According to r²SCAN, the (010) surface of ScIn3S6 (P21/m) (5.7 Å film) has a surface energy of 0.46 J/m². At the AM05 level, MgSc6Sn (P-6m2) shows a density of states within about 0.4 eV of the Fermi level of 1.440 states/eV per atom. According to HSE06, the Co3NiCu2(11-20) surface (P-6m2, hexagonal) (3.7 Å thick layer) has a calculated band gap of 0.00 eV. At the HSE06 level, a (101) film of RbIF (about 8 Å thick (on the ordered crystal's own axes), with Cs for the outermost Rb) shows a calculated band gap of 2.73 eV. At the GGA-PBEsol level, W substituting for Mo in VMo2CrN4 (P-6m2) (1 in 8) shows a substitution energy of 0.37 eV. At the LDA level, the (100) surface of CaMgP (I4/mmm) (6.1 Å film) shows a work function of 3.58 eV. At the GGA-PBEsol level, a slab model of the (100) surface of LaIrAl3 (approximately 9 Å thick, with Ge on the outermost Al sites) shows a work function of 4.04 eV. At the HSE06 level, the Ti3Sb(101) surface (I4/mcm, tetragonal) (9.3 Å thick layer) (remark: doubtful: it includes the strain energy of another functional's geometry) shows a surface energy of 1.57 J/m². At the HSE06 level, the (110) surface of Hf2MoRu (P4/mmm) (4.6 Å film) shows a density of states within about 0.2 eV of the Fermi level of 0.923 states/eV per atom. According to r2SCAN+D3(BJ), a freestanding sheet of BaSeS (Cmcm, orthorhombic) (1 layer thick) has a calculated band gap of 1.80 eV. According to LDA, Ge3SeS2 (Ima2) (remark: doubtful: it includes the strain energy of another functional's geometry) has an energy of mixing from GeS and GeSe in the Amm2 structure of 0.489 meV/atom. According to r2SCAN+SOC, the LaAuGe(11-20) surface (P-6m2, hexagonal) (8.8 Å thick layer) has a density of states within about 0.2 eV of the Fermi level of 0.621 states/eV per atom. At the GGA-PBEsol level, the Va_Y^{0} defect (site 2 of 3) in Y5RuIn4 (P4/mmm, tetragonal) (40-atom simulation cell) shows a density of states within about 0.4 eV of the Fermi level of 0.623 states/eV per atom. According to MACE-MPA-0 (machine-learned potential), the Hf_Zr defect in ZrTiVN3 (P3m1, trigonal) (substitution level 1/4) (remark: doubtful: the cells may differ in a second way, such as a distortion that only some of them made, so their differences needn't come from the stated change) has a substitution energy of -0.37 eV. According to HSE06, the Na3NbSe4(001) surface (I-43m, cubic) (11.0 Å thick layer) has a mean distance to the nearest neighbour of 2.641 Å, a distance between the film's outermost nuclei of 10.39 Å and a shortest distance between two atoms of 2.390 Å. At the GGA-PBEsol level, the Si_Ge defect in Ni5SnGe (P4/mmm, tetragonal) (substitution level 1/4) shows a substitution energy of -0.75 eV.